the reaction CH3CH2OH* → CH3CHOH* + H* on Ru(0001) precovered with 0.6 cymene per nm², 1.59 nm² cell, cymene: p-cymene by optB88-vdW//rev-vdW-DF2 (remark: the same calculation in rev-vdW-DF2 missed its lab check on clean surfaces' barriers; the clean surface's cell may differ in width) -> ΔE_TS relative to the clean surface (gas-phase reference for both) 0.07 eV
amorphous 1:1:2 indium-gallium-zinc oxide, Zn atom (neighbours O at 1.97, 2.03, 2.03, 2.12 and 2.31 Å; nearest metal Zn at 2.99 Å; 2.79 Å from the defect) at an O vacancy (charge +2; the missing O was bonded to 4 In; nearest metals In at 2.3 Å, In at 2.4 Å, In at 2.4 Å, Zn at 2.8 Å and In at 3.3 Å) by r2SCAN (remark: such values missed their lab check; a learned potential made the glass; includes a lasting rearrangement of the glass) -> C_Q (e²qQ/h) of ⁶⁷Zn -15.4 MHz, asymmetry parameter η of the electric field gradient tensor 0.71